Computed values

Ti₂TaSi₂ in P4/mbm, (1 0 1) facet, 9.0 Å thick by MS1 (remark: doubtful: it includes the strain energy of another functional's geometry) -> specific surface energy 2.61 J/m^2
MgSc₂Co in P4/mmm by LDA (remark: doubtful) -> mean Fermi velocity ⟨vF⟩ 2.994 10⁵ m/s